First-principles data

GeTaCSn (P3m1, trigonal) by LAK -> calculated energy band gap 0.00 eV
Mg2Zn5O7 (R3m) by r2SCAN -> calculated energy band gap 1.47 eV
C (Fd-3m, cubic), under 6 GPa by WC -> calculated energy band gap 4.10 eV [lab value: C (diamond, Fd-3m) at ambient pressure: band gap 5.4 eV (0 K)]
CrO3 (Ama2, orthorhombic), ε_[001] = -1.5%, uniaxial by HSE06 (remark: doubtful: the step to a band edge, which was taken from another method's bands, may not hold here) -> calculated energy band gap 3.23 eV [lab value: unstrained CrO3 (Ama2): optical gap 2.0 eV (crystalline)]
cubic SrTiO3, biaxially strained by +2% in the (111) plane by WC -> calculated energy band gap 1.62 eV [lab value: unstrained SrTiO3 (cubic perovskite, Pm-3m): band gap 3.25 eV]
InGa3S4 (P3m1, trigonal), same cell size and shape as InGa3Se4 by LDA -> calculated energy band gap 0.47 eV
wurtzite BeS (P63mc, hexagonal), under 5 GPa by HSE06@PBE -> calculated energy band gap 4.48 eV [lab value: BeS (F-43m) at ambient pressure: band gap 5.5 eV]
ZrS2, isolated sheet, strained +1.5% along both in-plane axes by HSE06@PBE -> calculated energy band gap 2.01 eV